Formula; Space group; Method; Result
Cu₂Mg₇O₉; P1̄; r2SCAN; "mean on-site force constant Φii of Cu 186 N/m; mean on-site force constant Φii of Mg 186 N/m; mean on-site force constant Φii of O 188 N/m"
GeRuTe; P2₁/c; r2SCAN; "mean on-site force constant Φii of Ge 149 N/m; mean on-site force constant Φii of Ru 238 N/m; mean on-site force constant Φii of Te 197 N/m"
BaTe₂F₁₀; C2/c; r2SCAN+rVV10; "mean on-site force constant Φii of Ba 90 N/m; mean on-site force constant Φii of Te 490 N/m; mean on-site force constant Φii of F 122 N/m"
Ga2TeSe4; I4/m; r2SCAN+rVV10; "mean on-site force constant Φii of Ga 154 N/m; mean on-site force constant Φii of Te 79 N/m; mean on-site force constant Φii of Se 121 N/m"
Cu₂ZnO₄; I4₁/a; r2SCAN; "mean on-site force constant Φii of Cu 385 N/m; mean on-site force constant Φii of Zn 129 N/m; mean on-site force constant Φii of O 221 N/m"
Dy₃NiGaS₇; P6₃; r2SCAN; "mean on-site force constant Φii of Dy 121 N/m; mean on-site force constant Φii of Ni 89 N/m; mean on-site force constant Φii of Ga 203 N/m; mean on-site force constant Φii of S 126 N/m"
copper aluminate; I4₁/amd; r2SCAN; "mean on-site force constant Φii of Cu 150 N/m; mean on-site force constant Φii of Al 319 N/m; mean on-site force constant Φii of O 262 N/m"
KO3; I4/mcm; r2SCAN; "mean on-site force constant Φii of K 38 N/m; mean on-site force constant Φii of O 260 N/m"
ScNi₄Au; F4̄3m; r2SCAN; "mean on-site force constant Φii of Sc 115 N/m; mean on-site force constant Φii of Ni 146 N/m; mean on-site force constant Φii of Au 99 N/m"
demicheleite-(Br) (bismuth sulfobromide); Pnma; r2SCAN+rVV10; "mean on-site force constant Φii of Bi 107 N/m; mean on-site force constant Φii of S 117 N/m; mean on-site force constant Φii of Br 42 N/m"
MnCr2TeO8; Cmmm; r2SCAN+U; "mean on-site force constant Φii of Mn 423 N/m; mean on-site force constant Φii of Cr 358 N/m; mean on-site force constant Φii of Te 688 N/m; mean on-site force constant Φii of O 259 N/m"
NiPtSi2; P21/m; r2SCAN; "mean on-site force constant Φii of Ni 139 N/m; mean on-site force constant Φii of Pt 203 N/m; mean on-site force constant Φii of Si 164 N/m"